Calculated properties

Q: What does rev-vdW-DF2 give for SiClF3 adsorbed on Co/Si-terminated CoSi(100)?
A: The shortest bond from adsorbate Cl to surface Co is 2.49 Å, the longest F-Si bond length within the adsorbate is 1.58 Å and the Si-Cl bond length within the adsorbate is 2.04 Å.

Task: estimate the r2SCAN+rVV10 result for GaCl₃ on clean Co(0001) (molecular adsorbate, areal density 1.19 nm⁻²) (remark: at best metastable, as a reacted form is lower in r2SCAN+rVV10).
Answer: shortest bond from adsorbate Cl to surface Co 2.54 Å, shortest bond from adsorbate Ga to surface Co 2.25 Å and largest change in Ga-Cl bond length on adsorption 0.171 Å

Q: What does rev-vdW-DF2 give for SiCl₃N(CH₃)₂ adsorbed on the Co/Si-terminated CoSi₂(110) surface?
A: The shortest bond from adsorbate Cl to surface Co is 2.56 Å, the C-N bond length within the adsorbate is 1.46 Å, the N-Si bond length within the adsorbate is 1.69 Å and the longest Si-Cl bond length within the adsorbate is 2.09 Å.